Calculated properties

## bare (0001) face of ruthenium, bis(hexafluoroacetylacetonato)copper adsorbed on a full inhibitor layer of (dimethylamino)trimethylsilane (bound by SiMe3(NMe2) → SiC5H14N* + ½ H2; 1.9 per nm²), less one molecule per cell,, surface cell area 1.57 nm², p = 10 Pa
transition-state theory on optB88-vdW//r²SCAN+rVV10 results
remark: not checked against measurements; with estimated vibrations
log10 θeq of the intact molecule at 250 °C, neglecting reactions: 0.0

## bare TiN(100), MoO2Cl2 adsorbed on a full inhibitor layer of methanesulfonic acid (bound by MeSO3H → CH3SO3* + ½ H2; 5.6 per nm²), 1.78 nm² cell, gas at 10 Pa
transition-state theory on rev-vdW-DF2//r²SCAN+rVV10 results
remark: not checked against measurements; its electronic state is in doubt; with estimated vibrations
log10 θeq of the intact molecule at 400 °C, neglecting reactions: -10.7

## amorphous HfO2 with 6.7 OH per nm², bis(tert-butylimido)bis(dimethylamido)molybdenum adsorbed, 2.39 nm² cell, gas at 10 Pa
transition-state theory on r²SCAN+rVV10 results
remark: not checked against measurements; one patch of a glass that a learned potential made
log10 θeq of the intact molecule at 250 °C, neglecting reactions: -4.3

## methylated amorphous SiO2 (a model of SiOCH), with 2.8 Si-CH3 and 1.4 OH per nm², bis(N,N'-diisopropylacetamidinato)cobalt adsorbed on a full inhibitor layer of (dimethylamino)trimethylsilane (bound by SiMe3(NMe2) + H* → SiC3H9* + C2H7N; 0.7 per nm²), 1.45 nm² cell, gas at 10 Pa
transition-state theory on HSE06-D3(BJ)//r²SCAN+rVV10 results
remark: not checked against measurements; one patch of a glass that a learned potential made; the slab may have a lower form; with estimated vibrations
log10 θeq of the intact molecule at 250 °C, neglecting reactions: -7.8

## bare W(110), bis(tert-butylimido)bis(dimethylamido)molybdenum adsorbed on a full inhibitor layer of aniline (bound by aniline → C6H6N* + ½ H2; 2.7 per nm²), less one molecule per cell,, 1.48 nm² cell, gas at 10 Pa
transition-state theory on rev-vdW-DF2//r²SCAN+rVV10 results
remark: not checked against measurements; with estimated vibrations
log10 θeq of the intact molecule at 250 °C, neglecting reactions: -6.7

## bare (111) face of copper, tricarbonyl(trimethylenemethane)ruthenium adsorbed, surface cell area 0.88 nm², p = 10 Pa
transition-state theory on r²SCAN+rVV10 results
remark: a lower, reacted state exists
log10 θeq of the intact molecule at 250 °C, neglecting reactions: -7.7